First-principles data

## KCaPuCl6 (P-31c)
r²SCAN+U results
field gradient Vzz (K): -0.08 ×10²¹ V/m²
field gradient's asymmetry (K): 0.57
quadrupole coupling size (K): 0.117 MHz
highest NQR line (K): 0.061 MHz
field gradient Vzz (Ca): 0.51 ×10²¹ V/m²
field gradient's asymmetry (Ca): 0.21